According to r2SCAN, Tl2Ge2S5 (C2/c) (gap: HSE06, wavelength: 589, thickness: 500) has a calculated Kane energy parameter of the lowest vertical band-to-band transition of 0.06 eV.
According to r²SCAN+rVV10, TiMoO4F2 (P21/m) (gap: HSE06, wavelength: 589, thickness: 500) has a calculated Kane energy parameter of the lowest vertical band-to-band transition of 0.75 eV.
At the r2SCAN level, Be15Al4O21 (Cm) (gap: HSE06, wavelength: 150, thickness: 500) shows a calculated Kane energy parameter of the lowest vertical band-to-band transition of 8.98 eV.
At the r2SCAN level, NbVO5 (Pnma) (gap: HSE06, wavelength: 589, thickness: 500) shows a calculated Kane energy parameter of the lowest vertical band-to-band transition of 0.00 eV.